Simulation summary

B4 ZnO, (Ga_Zn–Mg_Zn) defect complex, charge +1, atom: Ga with 4 O at 1.87 to 1.88 Å, part of the defect by r2SCAN ΔSCF (remark: such values missed their lab check, which had only other elements) -> Ga 2p XPS chemical shift vs. Ga on the Zn site (q = +1) 0.01 eV, Ga 2p BE shift due to initial-state effects, relative to the Ga-on-Zn defect at q = +1 0.00 eV, final-state contribution to the Ga 2p core-level shift relative to Ga on the Zn site in charge state +1 0.01 eV
polar orthorhombic (Pca21) HfO2 with La on 6.25% of the cation sites and Nb on 6.25% of the cation sites, (001) film at 0% biaxial strain, one quasi-random Hf28La2Nb2O64 cell, single domain, axis 1 the long one and 3 along the polarization as counted from fluorite by r²SCAN (remark: not checked against measurements) -> stiffness coefficient C11 332 GPa, stiffness coefficient C22 393 GPa, stiffness coefficient C33 382 GPa, stiffness coefficient C23 132 GPa, stiffness coefficient C13 99 GPa, stiffness coefficient C12 131 GPa
HCO* → CH* + O* on W(110) by r2SCAN+rVV10//rev-vdW-DF2 (remark: not checked against measurements) -> reaction energy for separately adsorbed reactants and products -2.20 eV
intermediate in the aqueous cleavage of the Si-F bond of Si(OH)3-F by OH⁻, 3 further explicit waters, etchant at 1 mol/L, associative path; at this point: adduct by ωB97M-V/SMD//B3LYP-D4 -> bond order (Wiberg) of the Si–F linkage to the departing fragment 0.46, partial charge on the central Si from IAO population analysis 1.91 e, IAO partial charge of the leaving fluorine atom -0.67 e
Si-terminated bare CoSi2(111) surface (outermost trilayer Si-Co-Si), surface Co atom (bonded to 7 Si, and to B of the adsorbate; 0.5 Å below the adsorbate-free surface's top heavy atom) beside reacted BCl3 (split into BCl2 (on Co and Si) and Cl (on Co and Si)), θ = 0.91 nm⁻² by r2SCAN on r2SCAN+rVV10 geometries (remark: other products may be lower) -> Bader effective charge of cobalt in the ground state -1.05 e, Bader charge on Co in the core-hole state, including the charge of the hole -0.79 e
CH2C* + O* → CHC* + OH* on Mo(321) by RPBE//rev-vdW-DF2 (remark: not checked against measurements) -> reaction energy for separately adsorbed reactants and products -0.08 eV
dehydrated amorphous SiO2 with 1.4 free OH groups per nm² and strained, exposed Si atoms, reaction SiH4 → SiH3* + H*, slab cell with a surface area of 1.45 nm² by ωB97M-V//r2SCAN+rVV10 with a CCSD(T) cluster correction (remark: not checked against measurements; one patch of a glass that a learned potential made; the slab has a lower form) -> reaction energy before product desorption, relative to the separated reactants -1.50 eV
amorphous oxide of In and Zn in the atomic ratio 5:1, In atom (bonded to 4 O; to 6 O without the defect; 2.79 Å from the defect) at an O vacancy holding one H (charge +1; as H on metal; the missing O was bonded to 3 In and 1 Zn; nearest metals In at 2.0 Å, Zn at 2.5 Å, In at 2.6 Å, In at 2.8 Å and In at 3.0 Å) by r²SCAN (remark: not checked against measurements; a learned potential made the glass; without the cell's charged background, about 0.2 eV higher per unit of positive charge; with the core hole its sign may differ) -> In 1s binding energy shift in the initial-state approximation, relative to the In mean in the pristine film 0.72 eV, initial-state In 1s core-level shift (CLS) from the same atom's binding energy in the pristine structure 0.37 eV
a-InGaZnO (In:Ga:Zn = 1:4:1), O atom (bonded to 1 In and 2 Ga; 3.35 Å from the defect) at an O vacancy (charge +2; the missing O was bonded to 1 In and 2 Ga; nearest metals Ga at 2.4 Å, In at 2.5 Å, Ga at 2.9 Å, Ga at 2.9 Å and Ga at 3.3 Å) by r²SCAN (remark: such values missed their lab check; a learned potential made the glass) -> ¹⁷O QCC (C_Q) 5.21 MHz, electric-field-gradient (EFG) asymmetry η 0.36
α-As2Se3, Hf_As defect, 3-fold Se-coordinated 4e site, d_avg = 2.42 Å, each μ fixed at its elemental-phase value by HSE06 (remark: a hybrid suits this metal reservoir poorly; not checked against measurements) -> formation energy (EF = Eg/2) -2.24 eV, equilibrium charge state for a mid-gap Fermi level 1 e, formation energy E_f of the defect with charge +1 for a Fermi level at the top of the valence band -3.27 eV, formation energy E_f of the defect with charge 0 for a Fermi level at the top of the valence band -1.85 eV, formation energy E_f of the defect with charge -1 for a Fermi level at the top of the valence band -0.23 eV, formation energy E_f of the defect with charge -2 for a Fermi level at the top of the valence band 1.58 eV
wurtzite-structure AlN with 16.7% of its cation sites occupied by B, (0001) film, -2% biaxial strain, one Al40B8N48 SQS by GGA-PBEsol (remark: not checked against measurements) -> lattice parameter a 2.964 Å, c-axis lattice parameter 4.908 Å
clean C54-TiSi2(001), reaction MoO2Cl2 → MoO2Cl* + Cl* at a full inhibitor layer of pyridine (bound by pyridine → C5H4N* + H*; 3.8 per nm²), less one molecule per cell,, 1.57 nm² slab cell, gas phase at 10 Pa by transition-state theory on r2SCAN+rVV10 (remark: not checked against measurements; from a constrained structure, not a true saddle; other bonds change too; the slab has a lower form; with estimated vibrations) -> log10 of the site-normalized net reaction rate in s⁻¹ at 250 °C, with competing channels neglected 4.2, log10 of the site-normalized net reaction rate in s⁻¹ at 400 °C, with competing channels neglected 4.2, log10 of the site-normalized net reaction rate in s⁻¹ at 550 °C, with competing channels neglected 4.1
tetragonal (P42/nmc) Hf0.5Zr0.5O2 with uncompensated vacancies on 1.56% of the O sites, clamped to the polar phase's (111) plane at -2% biaxial strain, in its own lowest orientation, one quasi-random Hf16Zr16O63 cell by r2SCAN+rVV10 (remark: not checked against measurements; the tetragonal cell is distorted, and is tetragonal only on average) -> shortest axis of the pseudocubic unit cell 5.104 Å, intermediate axis length of the pseudocubic unit cell 5.106 Å, largest pseudocubic lattice parameter 5.253 Å
gas-phase reaction AlCl2(NEtMe) → AlCl2(NHMe) + C2H4 by r2SCAN-D4//PBE0-D3(BJ) (remark: not checked against measurements) -> reaction enthalpy at 298 K 80.9 kJ/mol
AsH(SiH3)(g) dissociating to AsH(g) and SiH3(g) by B2GP-PLYP-D3(BJ)//ωB97X-D3(BJ) (remark: not checked against measurements) -> 0 K bond dissociation energy 2.56 eV
unsupported (010) nanosheet comprising 6 cationic layers of antipolar Pbca-HfO2, Miller indices referred to a 10.0 × 5.2 × 5.0 Å cell, 2 H2O adsorbed per 50 Å² surface cell on each side by one-shot HSE06 on r2SCAN+rVV10 orbitals and geometries (remark: not checked against measurements; sensitive to the arrangement of H; the k-mesh can miss a band edge) -> depth of the bulk conduction band minimum below the mean vacuum level of the two faces 1.79 eV
CH2NH* dissociation into CH2* and NH* on the Co/Si-terminated CoSi(100) surface by optB88-vdW//rev-vdW-DF2 (remark: not checked against measurements) -> reaction energy for separately adsorbed reactants and products 0.21 eV
H-terminated Ge(100)-(2×1) (one H per dimer atom), etch step (*Ge)2GeF2 + HF(g) → (*Ge)GeF3 + *GeH (HF breaking the Ge-Ge back bond; once the site has reacted with 1 HF), 1.28 nm² slab model by r2SCAN+rVV10 -> Ge-F distance at the transition state (a bond that the reaction forms) 1.96 Å, Ge-H distance at the transition state (a bond that the reaction forms) 1.81 Å, scissile F–H bond length in the transition structure 1.17 Å, scissile Ge–Ge bond length in the transition-state geometry 3.02 Å, lower bound on the magnitude of the TS imaginary frequency 780 cm^-1
surface reaction HF_ad → F_ad + H_ad on the mixed Ru–Si termination of RuSi(110) (structure type CsCl) by harmonic transition-state theory on r2SCAN+rVV10//rev-vdW-DF2 (remark: the same calculation in rev-vdW-DF2 missed its lab check on barriers) -> log10 k_fwd (s⁻¹) at 200 °C 5.4, log10 k_fwd (s⁻¹) at 300 °C 6.3, log10 k_fwd (s⁻¹) at 400 °C 7.0, log10 of the reverse rate constant in s⁻¹ at 300 °C, per site at unit coverages -0.5, log10 of the reactive sticking coefficient at 300 °C -5.4
clean (110) surface of NiAl, surface Ni atom (bonded to 6 Al and 4 Ni, and to Si of the adsorbate; 0.2 Å below the adsorbate-free surface's top heavy atom) beside intact adsorbed SiF4, θ = 1.08 nm⁻² by PBEsol ΔSCF on r2SCAN+rVV10 geometries (remark: its lab check passed, but had no case like this; partly dissociated, with a bond stretched by over 18%) -> binding energy of the Ni 2p3/2 photoemission line (zero at the Fermi level, calibrated using one measured line) 853.29 eV, Ni 2p3/2 relative binding energy (substrate line set to zero) 0.42 eV
Se interstitial defect inside an unsupported 2H-WSe2 monolayer with 2% in-plane biaxial tensile strain by r2SCAN+rVV10 -> thermodynamically stable charge state with the Fermi level at mid-gap 0.00 e
α-Al2O3, La_Al defect, charge +1, spin 1/2, about C1 symmetry, nucleus: O with 4 Al at 1.86 to 1.98 Å, 2.59 Å from the atom with the most spin by r2SCAN on HSE06 geometries -> ¹⁷O nuclear quadrupole coupling e²Qq/h 2.02 MHz, site spin magnetisation (Voronoi-cell integration) 0.031 electrons
fluorinated β-Ga2O3(010), with 11.6 F per nm², reaction Ga(THF)* + 3 F* → Ga vacancy + GaF3(THF)(g) at a top Ga atom (originally bonded to 3 F and 2 O), 1.37 nm² cell by r2SCAN+rVV10 (remark: not checked against measurements; the surface is metastable, as it has a lower form) -> E_des of the etch product 5.32 eV
SrTiO3–SrHfO3 perovskite superlattice with (111) orientation, alternating 1 and 3 cation layers, zero-stress cell, space group P21/c, pseudocubic axes a ≤ b ≤ c, single domain, 0 K, constant strain by LDA (remark: not checked against measurements; omits the quantum motion that keeps real SrTiO3 non-polar) -> out-of-plane εr between E = ±1 MV/cm 36.6, ΔP⊥ at an out-of-plane field of 1 MV/cm 3.16 μC cm⁻², energy-storage density W at E = 1 MV/cm (E ⊥ layers) 1.57 J/cm³